In₄GaAs₃P₂ (R3m, rhombohedral) by TPSS (remark: doubtful: it includes the strain energy of another functional's geometry) → heat of formation -0.20 eV/atom
TiMo2AlN4 (P3m1) by MS1 (remark: doubtful: it includes the strain energy of another functional's geometry) → heat of formation -0.71 eV/atom
GaAlSe₅ (I4̄, tetragonal) by TM → heat of formation -0.49 eV/atom
In2AlBN4 (Amm2) by PET-OMAD-S (machine-learned potential) → heat of formation -0.36 eV/atom
In₄LaCa (Imm2, orthorhombic) by DFT-PBEsol → heat of formation -0.50 eV/atom
BaBO3 (P1) by LAK (remark: doubtful: it includes the strain energy of another functional's geometry) → heat of formation -2.62 eV/atom
ZrTiC (C2/m) by DFT (LDA) (remark: doubtful: it includes the strain energy of another functional's geometry) → heat of formation -0.66 eV/atom
tetragonal SnSrO₃ by MACE-MPA-0 (machine-learned potential) → heat of formation -2.38 eV/atom
YMgNO (Pmc2₁, orthorhombic) by r2SCAN+D3(BJ)-ATM → heat of formation -2.33 eV/atom
Ga₂In₃P₄Sb (R3m, rhombohedral) by DFT-r2SCAN → heat of formation -0.30 eV/atom
CdSn₅Se₆ (C2/m, monoclinic) by PET-MAD-S 1.6 (machine-learned potential) → heat of formation -0.45 eV/atom
In₃ZrHf₂ (Cmmm, orthorhombic) by DFT-HSE06 → heat of formation -0.30 eV/atom
Pb2Zn2SeSTe2 (Pm) by DFT-PBEsol → heat of formation -0.41 eV/atom
Ni₄W (I4/mmm, tetragonal) by MACE-MPA-0 (machine-learned potential) → heat of formation 0.06 eV/atom
Cu₄Pt (I4/m, tetragonal) by DFT-PBEsol → heat of formation -0.09 eV/atom
BiAu₂LiCl₆ (R3̄, rhombohedral) by r2SCAN+D4 → heat of formation -0.91 eV/atom
ZrSiC2 (Cm) by PET-OMAD-S (machine-learned potential) → heat of formation -0.04 eV/atom
SnTi (P6/mmm, hexagonal) by DFT-HSE06 (remark: doubtful: it includes the strain energy of another functional's geometry) → heat of formation -0.32 eV/atom
Lu4Ir2AgAuC2 (I4/mmm) by DFT-r2SCAN → heat of formation -0.72 eV/atom
Al₂AgS₃I (Cm, monoclinic) by r2SCAN+D4 (remark: doubtful: it includes the strain energy of another functional's geometry) → heat of formation -1.03 eV/atom
TaTi2Mo3Al2 (C2) by DFT-r2SCAN → heat of formation -0.27 eV/atom
Zn₃STe₂ (Imm2, orthorhombic) by r2SCAN+rVV10 → heat of formation -0.66 eV/atom
SnHfO (P3m1, trigonal) by r2SCAN+rVV10 → heat of formation -1.65 eV/atom
Bi₃LuO₄Br₄ (I4mm, tetragonal) by HSE06+D3(BJ) → heat of formation -1.75 eV/atom